When trigonal Ca$_2$CoO$_3$ (space group P$\bar{3}$m1) is calculated with PBEsol (remark: without LO-TO splitting), the highest zone-center phonon frequency is 510 cm⁻¹.